r2SCAN on r2SCAN+rVV10 geometries run on bare Ge(100) slab with p(2×2) dimer buckling, surface Ge atom (bonded to 3 Ge, and to W of the adsorbate; 0.4 Å below the adsorbate-free surface's top heavy atom; one of 2 alike) beside the adsorbed product of the step WF5* → WF4* + F* (earlier: WF6 dissociates at its bond to F), coverage 0.78 per nm² (remark: the product may have lower forms) finished: Bader charge of Ge (ground state) = -0.01 e